Computed values

We ran r2SCAN+rVV10//rev-vdW-DF2 on the surface reaction I2* → 2 I* over the Si-terminated (101̄2) plane of NbSi₂ (remark: the same calculation in rev-vdW-DF2 missed its lab check; the saddle is mainly another motion than the bond's breaking) and found that its activation barrier from the adsorbed reactant is 0.04 eV and its energy of the transition state relative to the gas-phase reactant is -0.69 eV.
When CNH(ads) → CN(ads) + H(ads) on Si-terminated tetragonal MoSi₂(112) is calculated with optB88-vdW//rev-vdW-DF2 (remark: the same calculation in rev-vdW-DF2 missed its lab check), the activation barrier from the adsorbed reactant is 1.13 eV.
When the reaction cyclo[CH2CH2CH2CH2CH2]* → cyclo[CH2CH2CH2CH2CH]* + H* on N-terminated ε-TaN(10-11) is calculated with rev-vdW-DF2 (remark: this method missed its lab check), the activation barrier from the adsorbed reactant is 0.31 eV and the energy of the transition state relative to the gas-phase reactant is -0.47 eV.
We ran rev-vdW-DF2 on the reaction SiClCH3* → CH3* + SiCl* on Ru(0001) (remark: this method missed its lab check) and found that its activation barrier from the adsorbed reactant is 0.69 eV.
We ran RPBE//rev-vdW-DF2 on the reaction MoCpN(CO)* → MoCpN* + CO* on Mo(110) (remark: the top lies below the separated reactants or products) and found that its activation barrier from the adsorbed reactant is 0.61 eV.
When the reaction Sc(Me-amd)Cp2* → ScCp2* + Me-amd* on Al/Sc-terminated Al3Sc(111) (Me-amd: N,N'-dimethylacetamidinate) is calculated with RPBE//rev-vdW-DF2 (remark: only an estimate, as no saddle converged; the reactant is unbound in this method, so this means little), the activation barrier from the adsorbed reactant is 1.12 eV.
When the reaction TiCpNCl* → TiNCl* + (Cp)* on N/Ti-terminated TiN(100) is calculated with RPBE//rev-vdW-DF2 (remark: DFT didn't follow the whole path), the activation barrier from the adsorbed reactant is 1.61 eV.
When the reaction Zr(CH3)* → Zr(CH2)* + H* on Si-terminated ZrSi2(021) (axes c < a < b) is calculated with r2SCAN+rVV10//rev-vdW-DF2 (remark: the same calculation in rev-vdW-DF2 missed its lab check; the barrier may be too low, as DFT didn't follow the whole path), the activation barrier from the adsorbed reactant is 1.11 eV.